| formula | symmetry | functional | mean atoms-in-molecules (AIM) basin volume for Rb [Å^3] | mean atoms-in-molecules (AIM) basin volume for Na [Å^3] | mean atoms-in-molecules (AIM) basin volume for Tl [Å^3] |
|---|---|---|---|---|---|
| RbNaTl4 | P6/mmm, no. 191 | DFT-r2SCAN | 32.7 | 10.8 | 40.7 |